- amorphous InGaZnO4 of low density (5.24 g/cm³), H atom (neighbours Zn at 1.66 Å (which has 3 O), In at 1.97 Å (4 O); nearest O at 2.55 and 2.59 Å) at an O vacancy holding one H (charge 0; as H on metal; the missing O was bonded to 1 Ga and 2 Zn; nearest metals Ga at 1.7 Å, Zn at 1.8 Å, Zn at 1.8 Å, In at 3.1 Å and Zn at 3.5 Å): HSE06 on r²SCAN geometries (remark: a learned potential made the glass; it may ionize in a larger cell; this form is never the stable one in HSE06) net s spin on the atom (in its PAW sphere) 0.023 electrons
- amorphous oxide of In and Zn in the atomic ratio 1:2, In atom (neighbours O at 2.05, 2.05, 2.14, 2.19 and 2.35 Å; nearest metal Zn at 2.84 Å; 4.97 Å from the defect) at an O vacancy holding one H (charge 0; as H on metal; the missing O was bonded to 1 In and 3 Zn; nearest metals In at 1.9 Å, Zn at 1.9 Å, In at 2.4 Å, In at 2.6 Å and Zn at 3.2 Å): LAK on r²SCAN geometries (remark: a learned potential made the glass; it may ionize in a larger cell; this form is never the stable one in HSE06) net s spin on the atom (in its PAW sphere) 0.001 electrons, net p spin on the atom (in its PAW sphere) 0.001 electrons, net d spin on the atom (in its PAW sphere) 0.000 electrons
- amorphous oxide of Ga and Zn in the atomic ratio 2:1, O atom (neighbours Ga at 1.86 Å (which has 4 O), Zn at 1.97 Å (4 O), Zn at 2.09 Å (5 O); H at 2.10 Å; 2.09 Å from the defect) at an O vacancy holding two H (charge +1; as two H on metals; the missing O was bonded to 2 Ga and 2 Zn; nearest metals Ga at 2.2 Å, Zn at 2.4 Å, Ga at 2.4 Å, Zn at 2.6 Å and Ga at 3.6 Å): LAK on r²SCAN geometries (remark: a learned potential made the glass; this form is never the stable one in HSE06) net s spin on the atom (in its PAW sphere) 0.007 electrons, net p spin on the atom (in its PAW sphere) 0.162 electrons
- a-InGaZnO (In:Ga:Zn = 5:1:6), Zn atom (neighbours O at 1.98, 2.02 and 2.05 Å; H at 1.89 Å; nearest metal Zn at 2.82 Å; 1.89 Å from the defect) at an O vacancy holding two H (charge +1; as two H on metals; the missing O was bonded to 4 Zn; nearest metals Zn at 1.8 Å, Zn at 1.9 Å, Zn at 1.9 Å, Zn at 2.1 Å and Ga at 3.5 Å): LAK on r²SCAN geometries (remark: a learned potential made the glass; the structure isn't a minimum in HSE06; this form is never the stable one in HSE06) net s spin on the atom (in its PAW sphere) -0.002 electrons, net p spin on the atom (in its PAW sphere) 0.009 electrons, net d spin on the atom (in its PAW sphere) 0.017 electrons